Computed values

Compound  Space group  System  Functional  Computed bandgap [eV]
SnSi2Ge3  Imm2  -2% uniaxial strain along [010]  HSE06@PBE  0.84
HfCo3P2  P6/mmm  -  LDA  0.00
Pb3SnS4  P4/mmm  +2.4% biaxial strain in the (110) plane  LDA  0.00
Pb2CuZnO4  P4/mmm  -  LDA+U  0.00